DFT results

## MnGe2O5 in P-1
DFT-r2SCAN results
remark: not the ground state
formation energy: -1.88 eV per atom

## CoNi in P4/nmm
RPA@PBEsol results
remark: doubtful: it includes the strain energy of another functional's geometry
formation energy: -0.03 eV per atom